Calculated properties

Within r2SCAN+rVV10, a Zr atom (in C6H18N3O3Zr; bonded to 3 N, and to 2 O of the surface) of the adsorbed product of the step O-Zr(NMe2)3* + O3 → O-Zr(NMe2)2(NMeCH2-OOOH)* (earlier: Zr(NMe2)4 binds at O-H and loses NMe2 as HNMe2) on hydroxylated m-ZrO₂(1̄11) at a bridging OH coverage of 4.5 nm⁻² (coverage 0.75 per nm²) (remark: the product may have lower forms) is found to have a shortest Zr–N bond length of 2.09 Å, a d_max(Zr–N) of 2.23 Å, a minimum adsorbate–substrate bond length d(Zr–O) of 1.91 Å, a maximum Zr–O bond distance to the substrate of 2.20 Å and a vertical position with respect to the top non-H surface atom prior to adsorption of 1.2 Å. A Zr atom (in C6H17N2OZr; bonded to 2 N and O, and to 2 O of the surface) of the adsorbed product of the step O-Zr(NEtMe)3* + H2O → O-Zr(NEtMe)2(OH)* + HNEtMe (earlier: Zr(NEtMe)4 binds at O-H and loses NEtMe as HNEtMe) on α-cristobalite SiO2(101) with 4.9 single silanols per nm² (coverage 0.61 per nm²) was studied in r2SCAN+rVV10 (remark: the product may have lower forms), where its shortest Zr–N bond length equals 2.03 Å, its d_max(Zr–N) equals 2.05 Å, its Zr–O bond length equals 2.03 Å, its minimum adsorbate–substrate bond length d(Zr–O) equals 2.00 Å, its maximum Zr–O bond distance to the substrate equals 2.58 Å and its vertical position with respect to the top non-H surface atom prior to adsorption equals 1.4 Å.